First-principles data

Ru2Si (Pnma), isolated [010] nanowire with a diameter of 0.79 nm, made, 15 atoms per repeat, as Ru10Si5, 300 K, current along the wire by r2SCAN meta-GGA (remark: not checked against measurements; magnetic here, unlike the bulk, perhaps spuriously; functionals differ widely on its moments) => ballistic Landauer conductance 2.75 G₀, ballistic conductance per unit area 0.437 ×10¹⁵ S/m², ballistic conductance per unit area normalised by its bulk value 0.580, conductivity relative to bulk at the same constant relaxation time 0.426, percentage of ballistic conductance carried by majority-spin electrons 50 %
HfSi2 (Cmcm), isolated [001] nanowire with a diameter of 0.82 nm, made, 12 atoms per repeat, as Hf4Si8, 300 K, current along the wire by RPBE on rescaled r2SCAN geometries (remark: not checked against measurements; functionals differ widely on its moments; another spin state competes) => Sharvin conductance at a Fermi-level offset of -0.2 eV 2.27 G₀, Sharvin conductance at a Fermi-level offset of -0.1 eV 3.19 G₀, Sharvin conductance at a Fermi-level offset of +0.1 eV 4.15 G₀, Sharvin conductance at a Fermi-level offset of +0.2 eV 3.73 G₀
OsSi (Pm-3m), free-standing 0.48 nm diameter [110] nanowire, 6 atoms per repeat, as Os3Si3, 300 K, current along the wire by PBEsol on rescaled r2SCAN geometries (remark: not checked against measurements; partly reconstructed from the ideal cut; gapped, so only thermal carriers conduct and the value is very unsure) => ballistic Landauer conductance 0.393 G₀, ballistic conductance per unit area 0.166 ×10¹⁵ S/m², ballistic conductance per unit area normalised by its bulk value 0.353, conductivity relative to bulk at the same constant relaxation time 0.0534
AlSc (Pm-3m), isolated [100] nanowire with a diameter of 0.6 nm, made, 5 atoms per repeat, as Al3Sc2, 300 K, current along the wire by PBEsol on rescaled r2SCAN geometries (remark: not checked against measurements; functionals differ widely on its moments) => Sharvin conductance at a Fermi-level offset of -0.2 eV 0.425 G₀, Sharvin conductance at a Fermi-level offset of -0.1 eV 2.12 G₀, Sharvin conductance at a Fermi-level offset of +0.1 eV 2.16 G₀, Sharvin conductance at a Fermi-level offset of +0.2 eV 2.95 G₀
Ta2N (P-3m1), isolated [2-1-10] nanowire with a diameter of 0.81 nm, made, 12 atoms per repeat, as Ta8N4, 300 K, current along the wire by r2SCAN meta-GGA (remark: not checked against measurements; magnetic here, unlike the bulk, perhaps spuriously) => Sharvin conductance at a Fermi-level offset of -0.2 eV 3.30 G₀, Sharvin conductance at a Fermi-level offset of -0.1 eV 2.51 G₀, Sharvin conductance at a Fermi-level offset of +0.1 eV 2.64 G₀, Sharvin conductance at a Fermi-level offset of +0.2 eV 4.46 G₀
TaC (Fm-3m), free-standing 1.27 nm diameter [110] nanowire, 36 atoms per repeat, as Ta18C18, 300 K, current along the wire by PBEsol + non-self-consistent spin-orbit coupling on rescaled r2SCAN geometries (remark: not checked against measurements; functionals differ widely on its moments; its moments gain little, and may vanish with more k-points) => ballistic Landauer conductance 7.08 G₀, ballistic conductance per unit area 0.437 ×10¹⁵ S/m², ballistic conductance per unit area normalised by its bulk value 0.404, conductivity relative to bulk at the same constant relaxation time 0.147
Ni (Fm-3m), isolated [100] nanowire with a diameter of 0.48 nm, made, 6 atoms per repeat, 300 K, current along the wire by r2SCAN on rescaled PBEsol geometries (remark: not checked against measurements) => ballistic Landauer conductance 3.00 G₀, ballistic conductance per unit area 1.28 ×10¹⁵ S/m², ballistic conductance per unit area normalised by its bulk value 0.762, conductivity relative to bulk at the same constant relaxation time 1.20, percentage of ballistic conductance carried by majority-spin electrons 50 %
Al3Pd2 (P-3m1), isolated [2-1-10] nanowire with a diameter of 0.58 nm, made, 7 atoms per repeat, as Al4Pd3, 300 K, current along the wire by RPBE on rescaled r2SCAN geometries (remark: not checked against measurements) => Sharvin conductance at a Fermi-level offset of -0.2 eV 2.70 G₀, Sharvin conductance at a Fermi-level offset of -0.1 eV 4.81 G₀, Sharvin conductance at a Fermi-level offset of +0.1 eV 4.54 G₀, Sharvin conductance at a Fermi-level offset of +0.2 eV 4.09 G₀
AlOs (Pm-3m), isolated [111] nanowire with a diameter of 0.96 nm, made, 28 atoms per repeat, as Al14Os14, 300 K, current along the wire by r2SCAN meta-GGA (remark: not checked against measurements; magnetic here, unlike the bulk, perhaps spuriously; functionals differ widely on its moments) => ballistic Landauer conductance 6.12 G₀, ballistic conductance per unit area 0.653 ×10¹⁵ S/m², ballistic conductance per unit area normalised by its bulk value 0.474, conductivity relative to bulk at the same constant relaxation time 0.173, percentage of ballistic conductance carried by majority-spin electrons 43 %
Ag (Fm-3m), isolated [110] nanowire with a diameter of 2.29 nm, made, 69 atoms per repeat, 300 K, current along the wire by RPBE on rescaled r2SCAN geometries (remark: not checked against measurements) => Sharvin conductance at a Fermi-level offset of -0.2 eV 43.6 G₀, Sharvin conductance at a Fermi-level offset of -0.1 eV 45.7 G₀, Sharvin conductance at a Fermi-level offset of +0.1 eV 48.1 G₀, Sharvin conductance at a Fermi-level offset of +0.2 eV 48.3 G₀
PdSi (Pnma), isolated [100] nanowire with a diameter of 0.45 nm, made, 6 atoms per repeat, as Pd3Si3, 300 K, current along the wire by RPBE on rescaled r2SCAN geometries (remark: not checked against measurements; partly reconstructed from the ideal cut) => Sharvin conductance at a Fermi-level offset of -0.2 eV 0.723 G₀, Sharvin conductance at a Fermi-level offset of -0.1 eV 0.0471 G₀, Sharvin conductance at a Fermi-level offset of +0.1 eV 0.125 G₀, Sharvin conductance at a Fermi-level offset of +0.2 eV 1.35 G₀
CoAl (Pm-3m), free-standing 1.74 nm diameter [110] nanowire, 84 atoms per repeat, as Al42Co42, 300 K, current along the wire by r2SCAN on rescaled PBEsol geometries (remark: not checked against measurements) => Sharvin conductance at a Fermi-level offset of -0.2 eV 12.7 G₀, Sharvin conductance at a Fermi-level offset of -0.1 eV 12.2 G₀, Sharvin conductance at a Fermi-level offset of +0.1 eV 10.4 G₀, Sharvin conductance at a Fermi-level offset of +0.2 eV 10.1 G₀